At the PET-OMAD-S (machine-learned potential) level, Au1 Ca1 Cu1 La1 (space group F-43m) shows an atomic volume of 24 Å3/atom. According to optB88-vdW, Sc2 Te3 (space group Fddd) (remark: doubtful: it includes the strain energy of another functional's geometry) has a ΔEf of -1.3 eV per atom. According to r2SCAN, Ge1 S4 Sc2 (space group Cmme) has a crystal density of 3.342 g/cc, an average nearest-neighbour interatomic distance of 2.576 Å, a cell parameter a of 7.378 Å, a lattice parameter b of 10.44 Å and a c lattice constant of 7.499 Å. At the HSE06 level, F6 Mg1 Zr1 (space group P4/mmm) (67% unlike-species pairs, P4/mmm ordering) shows an energy relative to the Fm-3m ordering of 85.88 meV atom⁻¹. At the r2SCAN+D3(BJ) level, ordered Ca0.5Sr0.5PTe1.5Se1.5 (space group P1) shows a CBM effective mass of 0.72 m_0. According to r2SCAN+rVV10, Fe1 Hf1 Pd6 (space group P4/mmm) (-2.4% equibiaxial strain in (001)) has a net magnetization of 0.5 μB per atom. According to r2SCAN, Ag1 Al1 O4 Si1 (space group I-4) has a K0 of 88 GPa. According to PBEsol, O4 Sn2 Zr1 (space group P4_2/mbc) (remark: without LO-TO splitting) has a highest phonon wavenumber at q = 0 (without LO–TO splitting) of 631 cm^-1. According to LDA+SOC, HfFe5 (space group F-43m) has a net magnetization of 1.5 μB per atom. At the r2SCAN level, Ge1 Se1 Sn2 Te2 (space group P3m1) (-2% equibiaxial strain in (0001)) shows a theoretical bandgap of 0.2 eV. At the LDA level, Fe3 Nb1 O14 Si2 Sr3 (space group P321) (120-degree spin ordering) shows a net magnetization of 0.0 μB per atom. According to PBEsol, ordered In0.3Ga0.1Al0.6As0.6Sb0.4 (space group C2) has a hole effective mass (harmonic mean over directions) of 0.123 m_0. At the PBEsol level, Ag3 Al6 Au5 (space group Amm2) (at a pressure of 5 GPa) (remark: doubtful) shows a N(E) within ~0.4 eV of EF of 0.192 states/eV per atom. At the r2SCAN level, B4 Co1 Cr6 Fe1 (space group Amm2) (+0.8% equibiaxial strain in (001)) shows an atomic volume of 9 Å3/atom. At the PET-OMAD-S (machine-learned potential) level, Al1 Ba4 Mg3 (space group P4/mmm) shows a C44 of 17.33 GPa, a polycrystalline Poisson's ratio ν (Hill average) of 0.274, a polycrystalline longitudinal elastic wave velocity vl of 2.961 km s⁻¹, a transverse sound velocity vt of the polycrystalline aggregate of 1.652 km s⁻¹ and an elastic Debye temperature θD of 163.3 K. According to LDA (VWN), Ni1 V1 (space group P4/mmm) has a N(E) within ~0.2 eV of EF of 0.934 states/eV per atom and an avg. Fermi velocity vF of 3.657 10⁵ m/s. According to HSE06, Mg3PdGa2Al3 (space group P-62m) (remark: without LO-TO splitting) has a highest phonon wavenumber at q = 0 (without LO–TO splitting) of 289 cm^-1. According to HSE06, PdNiPtSi2 (space group Pmc21) (+2.4% biaxial strain in the (100) plane) has an atomic volume of 13 Å3/atom. At the PET-OMat-S (machine-learned potential) level, Ge2 Si7 Sn5 (space group R3m) (-0.8% equibiaxial strain in (10-10)) shows an atomic volume of 26 Å3/atom. At the vdW-DF3-opt1 level, Al1 Ga1 S1 Se2 (space group Cc) shows a theoretical bandgap of 1.6 eV. According to MACE-MPA-0 (machine-learned potential), LaNi4Pb (space group Cmmm) has a polycrystalline shear modulus in the Voigt-Reuss-Hill approximation of 40.76 GPa, a Hill Young's modulus EH of 108.1 GPa, a polycrystalline Poisson's ratio ν (Hill average) of 0.326, a polycrystalline longitudinal elastic wave velocity vl of 4.061 km s⁻¹, a transverse sound velocity vt of the polycrystalline aggregate of 2.062 km s⁻¹ and an elastic Debye temperature θD of 268.8 K. According to PET-OMAD-S (machine-learned potential), H2 K1 O3 P1 Se1 (space group Cm) (+2.4% [100]/[010] shear strain) has a total energy per atom referenced to zero strain of 0.541 meV atom⁻¹ and a shearing stress (τ) of 0.485 GPa. According to PBEsol, PdInCl6 (space group P-1) (remark: doubtful: the average over energy may be far from the value at the Fermi level itself, and can even change the other way) has a N(E) within ~0.2 eV of EF of 0.606 states/eV per atom. According to PBEsol, Au1 Cu1 Mn1 (space group I4mm) has a ΔEf of 0.0 eV per atom. According to HSE06, Ba2MnZn2As2O2 (space group I4/mmm) (spins ferromagnetic) has a net magnetization of 0.5 μB per atom. At the HSE06 level, Ba1 Ca1 Cd1 Sb2 (space group Cmc2_1) (+2% uniaxial strain parallel to [100]) shows an atomic volume of 34 Å3/atom. According to PBEsol, ordered Ta1.5Nb0.5Ru (space group P-1) has a max. Γ phonon freq. (computed cell) of 234.0 cm^-1. At the PBEsol level, K1 La1 O6 Ti2 (space group Amm2) (Amm2 starting geometry) shows a lowest q = 0 optical phonon frequency ν_opt (minus sign if imaginary) of 32.07 cm^-1, an ε∞ (isotropic average) of 6.463 and a zero-frequency electronic refractive index (directional average) of 2.542. According to PBEsol, ordered AlP0.2As0.6Sb0.2 (space group Imm2) (remark: without LO-TO splitting) has a highest phonon wavenumber at q = 0 (without LO–TO splitting) of 413 cm^-1. According to SCAN, Te2 Zr1 (space group P6_3mc) has a theoretical bandgap of 0.0 eV. At the HSE06 level, Cu1 Ge1 Lu3 S7 (space group P6_3) (at a pressure of 2.5 GPa) shows an atomic volume of 19 Å3/atom. At the r2SCAN level, Hf1 N4 Sc3 (space group Cmmm) (-2% uniaxial strain parallel to [001]) shows an atomic volume of 11 Å3/atom.